Calculated properties

KBe2PH2 (space group Cmcm)
functional: DFT-r2SCAN
size of the H NMR quadrupolar coupling CQ: 0.047 MHz
position of the highest-frequency peak in the hydrogen NQR spectrum: 0.040 MHz